Formula; Symmetry; Method; Result; expt.
Fe₂Ac₂Ge₂N; C2/m, monoclinic; r2SCAN meta-GGA; "plasma frequency 1.40 eV; rms Fermi velocity 2.57 ×10⁵ m/s; resistivity times mean free path 70.5 ×10⁻¹⁶ Ω m²; lowest plasma frequency 1.24 eV; highest plasma frequency 1.63 eV; resistivity times mean free path along best axis 58.7 ×10⁻¹⁶ Ω m²"; -
Nb₃TiBa₄O₁₂; Im3̄m, cubic; r2SCAN+U; "reflectance (450 nm) 10 %; reflectance (550 nm) 2 %; reflectance (633 nm) 4 %; reflectance (650 nm) 13 %"; -
Nb₄SnC₂Bi; P6̄m2, hexagonal; r2SCAN meta-GGA; "colour CIELAB (L*) 78; colour CIELAB (a*) -2; colour CIELAB (b*) 4; colour CIELAB (C*) 5"; -
Co₈O₁₆As₃; C2/m, monoclinic; r2SCAN+U; "shear modulus 58.8 GPa; Young's modulus 154 GPa; Poisson ratio 0.31; density 5.41 g/cm³; hydrostatic bulk modulus 135 GPa; universal anisotropy index 0.23"; Co8O16As3 (cobalt aerugite, R-3m): density = 5.32 g/cm³ (single crystal, X-ray density)
GaNi₆As; P4/mmm, tetragonal; r2SCAN meta-GGA; "states at the Fermi level per eV per atom of its element (Ni 3d) 0.69; states at the Fermi level per eV per atom of its element (Ga 4s) 0.011; states at the Fermi level per eV per atom of its element (Ga 4p) 0.056; states at the Fermi level per eV per atom of its element (As 4s) 0.001; states at the Fermi level per eV per atom of its element (As 4p) 0.13"; -
PdNiY₂O₆; P2₁/c, monoclinic; r2SCAN+U; mean spins with what they induce (Ni) 2 μB; -
IrK₄O₆; R3̄c, rhombohedral; r2SCAN meta-GGA; magnetisation 0.063 T; -
PaK₅S₅; C2/m, monoclinic; r2SCAN+rVV10 shifted to the HSE06 gap; "refractive index at long wavelengths 1.97; electronic permittivity 3.88; refractive index at 589 nm 2.08; birefringence at long wavelengths 0.015; birefringence at 589 nm 0.041; Abbe number 10"; -